{"compound": "trigonal germanium dioxide (10-10)/cubic gallium phosphide (110)", "method": "r²SCAN+rVV10", "minimum distance across the interface d_min [angstrom]": 1.83}
{"compound": "SrMg2Au2Ge2", "space_group": "R-3m", "system": "197Au Mössbauer spectrum", "method": "r²SCAN", "QS(Au) [mm/s]": 2.26, "zz component of the Au electric-field-gradient tensor in its principal axis system [×10²¹ V/m²]": 21.3, "ηQ(Au)": 0.00}